| Formula | Space group | Theory | Result |
|---|---|---|---|
| Ba2LaGaSe5 | P-1 | r²SCAN+rVV10 | zz component of the La electric-field-gradient tensor in its principal axis system 3.43 ×10²¹ V/m²; EFG asymmetry parameter η at the La site 0.30; magnitude of C_Q(La) 17.1 MHz; highest ν_NQR(La) 3.63 MHz; zz component of the Ga electric-field-gradient tensor in its principal axis system -4.09 ×10²¹ V/m²; EFG asymmetry parameter η at the Ga site 0.91 |
| LaCo2In5 | Immm | r²SCAN | zz component of the La electric-field-gradient tensor in its principal axis system 10.5 ×10²¹ V/m²; EFG asymmetry parameter η at the La site 0.03; magnitude of C_Q(La) 52.4 MHz; highest ν_NQR(La) 11.2 MHz; zz component of the Co electric-field-gradient tensor in its principal axis system -0.53 ×10²¹ V/m²; EFG asymmetry parameter η at the Co site 0.57 |